Simulation summary

Crystal; Symmetry; System; Method; Remark; Result
Co3Si2; #166; -; PBEsol; -; "density of electronic states g(E) within roughly 0.2 eV on either side of the Fermi level 0.974 states/eV per atom; spin polarization near the Fermi level -32.70 %; highest spin moment of any atom 0.243 μ_B"
Ti3Pt; Pm-3n; -1% biaxial strain in the (111) plane; r2SCAN; without LO-TO splitting; highest Γ-point phonon frequency 313 cm^-1
TaFeAuAl; #216; -; PBEsol; not the ground state; "density of electronic states g(E) within roughly 0.2 eV on either side of the Fermi level 0.566 states/eV per atom; ⟨v_F⟩ 4.196 10⁵ m/s; spin polarization near the Fermi level -36.14 %; single-crystal elastic constant C11 175.1 GPa; single-crystal elastic constant C12 192.0 GPa; single-crystal elastic constant C44 59.79 GPa"
Sc6Ir3Cu2Ag; #71; -; LDA; -; density of electronic states g(E) within roughly 0.4 eV on either side of the Fermi level 0.628 states/eV per atom